First-principles data

Task: estimate the RPBE result for a N-on-B antisite defect in hexagonal BN (defect charge +2, point group D3h, measured lattice constants).
Answer: mean distance from N to 3 N neighbours (for the defect's N) 1.353 Å

Task: estimate the PBEsol result for the band of the bend of OH bonded to two Al and Hf (the lower in wavenumber of 2 such; 2 modes per cell) at the reacting site before the step O-H* + O-Hf(OH)3* → (O)2Hf(OH)2* + H2O (earlier: HfCl4 binds at O-H and loses Cl as HCl, then H2O replaces the grafted group's Cl with OH, releasing HCl (three times)) on hydroxylated α-Al2O3(0001), with 15.3 bridging OH per nm² (1.4 nm² cell) (remark: not checked against measurements; less sure, as it couples to atoms that were held).
Answer: infrared intensity (per cell, field normal to the surface) 6.4 km/mol

Q: What does RPBE//rev-vdW-DF2 give for the surface reaction SiBrI(ads) → SiI(ads) + Br(ads) on ScSi(010) with mixed Sc/Si termination (c < a < b) (remark: not checked against measurements)?
A: The reaction energy (each species adsorbed separately) is -1.54 eV.

Task: estimate the ωB97M-V/SMD//B3LYP-D4 result for the OH⁻-induced splitting of the Si–Si linkage in Si(SiH₃)₃-SiH₃ (a molecular model of silicon) in water with N(CH₃)₄⁺ present (3 additional explicit water molecules, 1 M preassociated etchant, associative pathway) (remark: this method missed its lab check).
Answer: gas-phase electronic part of the Gibbs energy barrier at 25 °C -77.7 kJ/mol, continuum solvation part of the Gibbs energy barrier at 25 °C 72.4 kJ/mol, zero-point part of the Gibbs energy barrier at 25 °C 8.0 kJ/mol, thermal enthalpy part of the Gibbs energy barrier at 25 °C 0.1 kJ/mol and entropic (-TΔS) part of the Gibbs energy barrier at 25 °C 56.7 kJ/mol

Q: What does HSE06 on r2SCAN geometries give for an In atom (bonded to 6 O; 3.77 Å from the defect) at an O vacancy holding two H (charge +2; as one H on metal and a hydroxyl; the missing O was bonded to 1 In and 2 Ga; nearest metals Ga at 2.0 Å, Ga at 2.1 Å, In at 2.4 Å, In at 3.0 Å and Ga at 3.7 Å) in amorphous oxide of In and Ga in the atomic ratio 2:1 (remark: such values missed their lab check, which had only other elements; a learned potential made the glass)?
A: The quadrupole coupling C_Q of ¹¹⁵In is 202 MHz.

Q: What does RPBE//rev-vdW-DF2 give for the reaction Hf(CH3)(Cp)* → Hf(CH3)* + (Cp)* on Si-terminated HfSi(210) (axes b < c < a) (remark: the saddle has no imaginary mode on a rigid slab; the barrier may be too low, as DFT didn't follow the whole path; a much lower path may exist; DFT didn't follow the whole path)?
A: The activation barrier from the adsorbed reactant is 2.43 eV.

Task: estimate the rev-vdW-DF2 result for the Co(CH₂CHCH₂)(CO)₂ adsorbate on the Co/Si-terminated CoSi₂(110) facet.
Answer: net Bader charge on the adsorbate -0.93 e, work function change on adsorption (one adsorbate per 1.21 nm²) -0.12 eV and highest harmonic wavenumber of the adsorbate 3116 cm-1

Q: What does ωB97X-D3(BJ) give for the gas-phase abstraction by CH₃ from Mo(N(CH₃)₂)4, giving Mo(CH₃NCH₂)(N(CH₃)₂)3 + CH₄?
A: The activation entropy at 298 K and 1 bar (from separated reactants, doublet path) is -177.2 J/(mol K) and the zero-point contribution to the activation enthalpy (from separated reactants, doublet path) is 14.2 kJ/mol.

Task: estimate the r2SCAN ΔSCF on r2SCAN+rVV10 geometries result for a Cl atom (bonded to Si of the surface) of reacted BCl3 (split into BCl2F (with F from the slab, with no bond to the surface) and Cl (on Si)) on F/Si(111) (1 ML, one F on each top Si) (surface coverage 0.87 nm⁻²) (remark: not checked against measurements; an idealized termination; other products may be lower).
Answer: core-level Cl 2p3/2 binding-energy shift (relative to Cl bonded to B in gaseous BCl3) -1.55 eV, initial-state part of the Cl 2p3/2 shift (relative to Cl bonded to B in gaseous BCl3) 0.69 eV and final-state (screening) part of the Cl 2p3/2 shift (relative to Cl bonded to B in gaseous BCl3) -2.24 eV

Q: What does RPBE//rev-vdW-DF2 give for the reaction Ni(cyclo[C(CHCH3)CHCHCHCH])(EtCp)* → Ni(EtCp)* + cyclo[C(CHCH3)CHCHCHCH]* on Ni/Si-terminated NiSi(010) (axes b < a < c) (remark: this method puts whole depositions too far uphill; an adsorbate's ring lies on the surface, and has nearly left its metal; may include a sideways shift of the top layer, which this method favours)?
A: The reaction energy (each species adsorbed separately) is -1.75 eV.

Q: What does r2SCAN+rVV10//rev-vdW-DF2 give for the reaction Ni(CO)4* → Ni(CO)3* + CO* on Ni-terminated δ-Ni2Si(100) (axes b < a < c) precovered with 4.8 I per nm² (A = 1.05 nm²) (remark: the same calculation in rev-vdW-DF2 missed its lab check on clean surfaces' barriers; the layer rearranges into a higher form than its reference, and a lower one may exist; it may split as it lands; the saddle has no imaginary mode on a rigid slab)?
A: The activation barrier from the adsorbed reactant is 0.05 eV.

Task: estimate the r2SCAN with a full core hole result for an O atom (neighbours In at 2.14 Å (which has 5 O), In at 2.18 Å (6 O), In at 2.18 Å (6 O), In at 2.37 Å (6 O); 3.35 Å from the defect) at an O vacancy (charge +2; the missing O was bonded to 2 In and 1 Zn; nearest metals Zn at 2.1 Å, In at 2.5 Å, In at 2.5 Å, Zn at 2.6 Å and In at 3.4 Å) in amorphous oxide of In and Zn in the atomic ratio 5:1 (smeared by 1 eV, energy axis anchored to the peak position measured for ZnO) (remark: such values missed their lab check; a learned potential made the glass).
Answer: onset of the O K-edge absorption (where the cross-section reaches 0.25 Mb) 531.44 eV, centroid of the O K-edge absorption (over 528 to 548 eV) 538.25 eV, peak energy of the O K-edge absorption (1st of 3 peaks) 533.0 eV, peak energy of the O K-edge absorption (2nd of 3 peaks) 537.0 eV and peak energy of the O K-edge absorption (3rd of 3 peaks) 546.2 eV

Task: estimate the HSE06 on r2SCAN geometries result for a Zn atom (bonded to 4 O; 3.72 Å from the defect) at an O vacancy holding two H (charge +2; as one H on metal and a hydroxyl; the missing O was bonded to 2 In and 2 Zn; nearest metals In at 2.1 Å, In at 2.2 Å, Zn at 2.6 Å, Zn at 3.1 Å and Zn at 3.2 Å) in non-crystalline In–Ga–Zn oxide with [In]:[Ga]:[Zn] = 2:1:3 (remark: such values missed their lab check; a learned potential made the glass).
Answer: quadrupole coupling C_Q of ⁶⁷Zn -15.8 MHz

Task: estimate the PBEsol result for the band of the symmetric Si-C stretch of CH3 bonded to Si (mixed with the symmetric Si-O stretch of O bonded to two Si; one mode per cell) at the reacting site before the step O-SiMe3* + SiH2(NEt2)2 → O-SiH2(NEt2)* + SiMe3(NEt2) (earlier: SiMe3(NMe2) binds at O-H and loses NMe2 as HNMe2) on hydroxylated α-cristobalite SiO₂(101) (single silanols, 4.9 OH/nm²) (simulation cell of 1.6 nm²) (remark: such values missed their lab check in r2SCAN+rVV10; less sure, as it couples to atoms that were held).
Answer: harmonic wavenumber 586 cm-1

Task: estimate the r2SCAN result for polar Pca2₁ HfO₂ with cation-site fractions of 9.38% Y and 9.38% V (0 GPa, Hf₂₆Y₃V₃O₆₄ quasirandom supercell, single configuration) (remark: not checked against measurements).
Answer: lattice constant a 5.344 Å, lattice constant b 5.030 Å and lattice constant c 5.084 Å

Task: estimate the r2SCAN on HSE06 geometries result for Zr on Al's site next to a vacancy of Al in wurtzite AlN in P63mc (charge -1, spin 1/2, about C1 symmetry, nucleus: Zr with 5 N at 1.93 to 2.52 Å, part of the defect, 4.27 Å from the atom with the most spin) (remark: the sign means little, as η is near 1).
Answer: quadrupole coupling eQVzz/h of ⁹¹Zr -39.4 MHz

Task: estimate the r2SCAN+rVV10 result for GaN(101̄0) (one OH per top Ga, one H per top N) after HCl adsorption of 2.0 nm⁻² (cell area 0.99 nm²).
Answer: highest occupied level of the slab's upper half (relative to vacuum) -6.92 eV and lowest unoccupied level of the slab's upper half (relative to vacuum) -3.98 eV

Task: estimate the PBEsol result for S at the Σ13 (31-40)[0001] symmetric tilt grain boundary in hcp Ru (one solute atom per 0.83 nm²) (remark: only its sign in r2SCAN was checked against measurements).
Answer: Rice-Wang change in the work of separation per solute atom (negative if embrittling) (solute at its most stable site on either fracture surface) -2.66 eV

Task: estimate the r2SCAN result for a Ge-for-Si substitution complexed with a Ti-for-Si substitution in beta-Si₃N₄ in P6₃/m (in the q = 0 charge state) (remark: such values missed their lab check).
Answer: initial-state N 1s binding-energy shift from the perfect crystal (one atom 0.9 Å from the defect's centre) 0.09 eV, initial-state N 1s binding-energy shift from the perfect crystal (one atom 2.2 Å from the defect's centre) -0.36 eV, initial-state N 1s binding-energy shift from the perfect crystal (one atom 2.3 Å from the defect's centre) 0.14 eV, initial-state Si 2p binding-energy shift from the perfect crystal (one atom 2.6 Å from the defect's centre, the lower in value of 2 sorts there) -0.22 eV, initial-state Si 2p binding-energy shift from the perfect crystal (one atom 2.6 Å from the defect's centre, the higher in value of 2 sorts there) -0.09 eV and initial-state N 1s binding-energy shift from the perfect crystal (one atom 2.7 Å from the defect's centre) -0.25 eV

Task: estimate the HSE06 result for a S-for-O substitution complexed with a Zr-for-Hf substitution in monoclinic HfO₂ (charge +1, spin 1/2, on the O site with 3 Hf at a mean 2.08 Å, about C1 symmetry, nucleus: Hf with 6 O at 2.05 to 2.25 Å and 1 S at 2.43 Å, 2.43 Å from the atom with the most spin) (remark: this charge is never the stable one; the isotropic part lacks core polarization).
Answer: isotropic ¹⁷⁷Hf hyperfine coupling a 8.42 MHz and axial ¹⁷⁷Hf hyperfine coupling b (A∥ = a + 2b) 3.13 MHz

Q: What does r2SCAN give for W substituting for Ti at the coincidence interface of C54 TiSi₂(001) with Si-terminated 3C-SiC(111) (substituting at Ti site lying 0.8 Å from the interface plane, 1 solute per 0.59 nm² of interface area, 3:7 surface unit-cell matching, 10.7° relative rotation, SiC strains 1.6% and 1%, a ≤ b ≤ c axis order) (remark: not checked against measurements; an idealized interface, with no sites tried inside the SiC)?
A: The segregation energy from a substitutional site in bulk TiSi2 (negative if bound) is 0.92 eV.

Q: What does r2SCAN+rVV10 on rev-vdW-DF2 geometries give for an ordered monolayer of the phosphonic acid C11H23O3P (R-PO(OH)2 → RPO3H* + ½ H2, R = undec-10-enyl) on bare Ni(111) (3.21 molecules per nm², 1 per cell) (remark: this kind of calculation missed its lab check; such changes were mostly too negative)?
A: The change in work function on coating is -0.75 eV.

Q: What does r2SCAN give for In interstitial in a-Mo₂C (starting positions at the largest voids, after relaxation, mean over sites) (remark: a learned potential made the glass)?
A: The Bader charge of In (at rest) is 0.13 e, the Bader volume of In (at rest) is 17.0 Å³, the magnetic moment of In (at rest) is 0 μB and the distance from In to its nearest atom (at rest) is 2.47 Å.

Q: What does PBEsol give for Zr-doped wurtzite ZnO with Zr on 2.08% of cation sites and charge-compensating vacancies on 2.08% of cation sites (cell and ions relaxed to zero stress, one Zn₄₆ZrO₄₈ SQS cell, single ferroelectric domain) (remark: not checked against measurements)?
A: The piezoelectric constant e33 is 1.34 C/m², the piezoelectric constant e31 is -0.60 C/m², the piezoelectric constant e15 is -0.46 C/m² and the piezoelectric constant e31,f of a clamped film is -1.30 C/m².

Task: estimate the r2SCAN+rVV10//rev-vdW-DF2 result for the reaction Ni(EtCp)* + H* → Ni* + EtCpH* on Al-terminated NiAl(100) (EtCpH: 1-ethylcyclopentadiene) (remark: this method puts whole depositions too far uphill).
Answer: reaction energy (each species adsorbed separately) 0.59 eV

Q: What does r2SCAN give for a Zn atom (with a share of the trapped electrons; neighbours O at 1.96, 2.02 and 2.04 Å; nearest metal In at 2.55 Å; 2.52 Å from the defect) at an O vacancy holding one H (charge -1; as H on metal; the missing O was bonded to 4 Zn; nearest metals Zn at 1.9 Å, Zn at 1.9 Å, Zn at 2.0 Å, Zn at 2.5 Å and In at 3.0 Å) in amorphous In-Zn oxide (In:Zn = 1:5) (remark: a learned potential made the glass; it may ionize in a larger cell; metals trap two of the electrons, and in HSE06 such forms are almost never as stable as charge +1)?
A: The gain of s electrons in the atom's sphere (relative to the same atom without the defect) is 0.08.

Task: estimate the HISS result for an O vacancy near the interface of SiO₂ deposited on the polar faces of Al₀.₂₅Ga₀.₇₅N (Al₀.₂₅Ga₀.₇₅N(0001) metal face/a-SiO₂ interface 1, 4.4 Å into the SiO₂, at a site bonded to 2 Si) (remark: one site in one model; includes a wider rearrangement of the stack; not converged with the cell's size; the same calculation in HSE06 missed its lab check).
Answer: effective correlation energy U (charge +1) 0.84 eV

Q: What does harmonic transition-state theory on RPBE//rev-vdW-DF2 give for the reaction Al(Me-amd)(C2H5)2* → Al(Me-amd)(C2H5)* + C2H5* on Al/Cu-terminated η2-CuAl(001) (axes b < c < a) (Me-amd: N,N'-dimethylacetamidinate) (remark: no saddle was found on the path)?
A: The log10 of the forward rate constant in s⁻¹ (200 °C) is 11.5, the log10 of the forward rate constant in s⁻¹ (300 °C) is 12.1, the log10 of the forward rate constant in s⁻¹ (400 °C) is 12.5, the log10 of the backward rate constant in s⁻¹ (300 °C, per site at unit coverages) is 2.2 and the log10 of the reaction probability per collision from the gas (300 °C) is -10.9.

Task: estimate the r2SCAN result for a Zn atom (bonded to 4 O; 3.60 Å from the defect) at interstitial H (charge +1; as a hydroxyl; nearest metals Zn at 2.4 Å, Zn at 2.4 Å, Zn at 2.5 Å, Zn at 2.7 Å and In at 2.7 Å) in amorphous In-Ga-Zn oxide (In:Ga:Zn = 1:1:4) (remark: such values missed their lab check; a learned potential made the glass; the sign means little, as η is near 1).
Answer: quadrupole coupling C_Q of ⁶⁷Zn 14.5 MHz and field-gradient asymmetry η 0.99

Task: estimate the r2SCAN ΔSCF on r2SCAN+rVV10 geometries result for an O atom (in CO; bonded to C) of the adsorbed product of the step CoCp(CO)2 → Co(C5H5)(CO)* + CO* on uncovered (111) face of palladium (surface coverage 0.95 nm⁻²) (remark: its lab check passed, but had no case like this; may be in another magnetic state; the product may have lower forms).
Answer: core-level O 1s binding energy (from the Fermi level, calibrated to one measured line) 530.76 eV

Q: What does r2SCAN give for an O atom (bonded to 3 In and 1 Zn; 3.23 Å from the defect) at interstitial H (charge +1; as a hydroxyl; nearest metals Ga at 2.5 Å, In at 2.7 Å, In at 3.0 Å, Zn at 3.0 Å and Ga at 3.1 Å) in non-crystalline In–Ga–Zn oxide with [In]:[Ga]:[Zn] = 1:2:1 (remark: such values missed their lab check; a learned potential made the glass; the sign means little, as η is near 1)?
A: The quadrupole coupling C_Q of ¹⁷O is -1.68 MHz and the field-gradient asymmetry η is 0.95.

Q: What does r2SCAN on HSE06 geometries give for S on C's site in C in Fd-3m (charge +1, spin 1/2, about C3v symmetry, nucleus: C with 3 C at 1.52 to 1.53 Å and 1 S at 1.82 Å, 1.82 Å from the atom with the most spin) (remark: in a test radical the isotropic part was over 25% off the all-electron value)?
A: The isotropic ¹³C hyperfine coupling a is 195 MHz and the axial ¹³C hyperfine coupling b (A∥ = a + 2b) is 16.4 MHz.